DFT results

We ran r²SCAN on the (110) face of MoGeSi (I4mm) (11.5 Å slab) (remark: doubtful: it includes the strain energy of another functional's geometry) and found that its surface energy γ is 2.05 J/m².
We ran PW91 on the (11-20) surface of Fe2Ni2AsP (R-3m) (7.4 Å film) (remark: doubtful: it includes the strain energy of another functional's geometry) and found that its surface energy γ is 1.17 J/m².
When the (110) surface of MoCrAl (I4mm) (6.5 Å film) is calculated with SevenNet-l3i5 (machine-learned potential), the surface energy γ is 1.92 J/m².
We ran PET-OMat-S (machine-learned potential) on the (100) face of YSc2InN4 (I-4m2) (4.6 Å slab) and found that its surface energy γ is 0.83 J/m².
When the (110) surface of WMo4 (I4/m) (9.9 Å film) is calculated with EAM (force field), the surface energy γ is 2.47 J/m².
We ran SevenNet-0 (machine-learned potential) on the (11-20) surface of NiPt (R-3m) (6.7 Å film) and found that its surface energy γ is 2.04 J/m².
We ran r²SCAN on the (001) surface of alpha-cristobalite SiO2 (P43212) (5.2 Å film) (remark: doubtful: it includes the strain energy of another functional's geometry) and found that its surface energy γ is 2.28 J/m². Experiment gives SiO2 (amorphous) a mean surface energy of 0.259 J/m² (296 K, surface enthalpy, dried precipitated silica gel, heat of solution calorimetry).
When the (110) face of TiVSi4 (F222) (8.1 Å slab) is calculated with GGA-PBEsol, the surface energy γ is 2.61 J/m².
When the (001) face of FeB-type manganese monoboride (Pnma) (4.1 Å slab) is calculated with MACE-MPA-0 (machine-learned potential), the surface energy γ is 2.95 J/m².
When the (100) surface of WMoSi4 (C2/m) (3.9 Å film) is calculated with AM05 (remark: doubtful: it includes the strain energy of another functional's geometry), the surface energy γ is 2.80 J/m².
We ran PET-OMat-S (machine-learned potential) on the (001) surface of MgCuAl2 (Cmcm) (7.1 Å film) and found that its surface energy γ is 1.36 J/m².
When the (111) face of L12 Ni3Pd (6.3 Å slab) is calculated with MEAM (force field), the surface energy γ is 1.50 J/m².
We ran DFT-LDA on the (110) face of NbMoCr2N2 (P4mm) (6.4 Å slab) (remark: doubtful: it includes the strain energy of another functional's geometry) and found that its surface energy γ is 2.59 J/m².
When the (11-20) face of TiNbCN (R3m) (4.6 Å slab) is calculated with vdW-DF-C09 (remark: doubtful: it includes the strain energy of another functional's geometry), the surface energy γ is 3.57 J/m².
When the (110) surface of Ta2N (I41/amd) (6.2 Å film) is calculated with MACE-MPA-0 (machine-learned potential), the surface energy γ is 2.28 J/m².
We ran SevenNet-l3i5 (machine-learned potential) on the (001) surface of YNbO4 (P2/c) (5.3 Å film) and found that its surface energy γ is 0.74 J/m².